With r²SCAN, we obtain for the (201) surface plane of BaAlBO$_4$ (space group C2) a surface energy γ of 0.87 J/m². Calculations on Y2GaSi (space group Amm2) with r²SCAN yield a largest atomic magnetic moment of 0.11 Bohr magnetons, a saturation magnetisation μ_0M_s of 0.00 T, a magnitude of the spin polarization at the Fermi level of 0.00 % and a ferromagnetic stabilization energy relative to the lowest competing magnetic order of -13 meV per magnetic atom. Calculations on a $\mathrm{Vac_{In}}^{×}$ center in Y$_6$InSi$_2$ (space group Immm) (In-rich chemical potentials) with r²SCAN yield an E$_f$ of 2.33 eV. With r²SCAN, we obtain for Nd4InSe3 (space group I4/mmm) a degree of elongation of the equilibrium particle shape of 1.04, a flatness of the equilibrium crystal habit of 1, an area-averaged γ of the equilibrium crystal shape (ECS) of 0.62 J/m², a formation energy E$_f$ of 5 nm NPs of -1.596 eV atom⁻¹, a particle sphericity from the Wulff construction of 0.81 and a relative area of the {001} form in the equilibrium morphology of 32.4 %. With r²SCANh, we obtain for Be$_{15}$SnTe$_8$S$_8$ (space group C2) a theoretical bandgap of 1.58 eV. With r²SCAN, we obtain for the (110) surface plane of Fe$_3$Ni$_{12}$Ge (space group Im$\bar{3}$m) a surface energy γ of 2.37 J/m². With r²SCAN, we obtain for Mg3In2S6 (space group C2) an E$_{form}$ of -1.22 eV atom⁻¹. With r²SCAN, we obtain for Bi$_2$TeO$_6$ (space group Cmce) an ε$_{elec}$ from r2SCAN of 5.42. With r²SCAN, we obtain for CdTi3N2 (space group P63/mmc) an E$_{form}$ of -1.38 eV atom⁻¹. Calculations on the (101) surface plane of Rb$_2$TiBr$_4$F$_2$ (space group I4/mmm) with r²SCAN+rVV10 (remark: the crystal distorts in a learned potential) yield a semilocal EA of 4.70 eV and a semilocal IP of 6.48 eV. With HSE, we obtain for Sr$_5$Al$_{10}$Si$_{14}$O$_{48}$ (space group P1) a theoretical direct gap E$_g$^dir of 6.12 eV and a theoretical E$_{gap}$ with SO coupling of 6.12 eV. Calculations on the (100) surface of ZnCr2O4 (space group Fd-3m) with RPBE yield a ΔE_COOH* (RPBE) of -0.66 eV, a ΔE_HCOO* (RPBE) of -1.97 eV and a ΔE_COOH* − ΔE_HCOO* calculated with RPBE of 1.308 eV.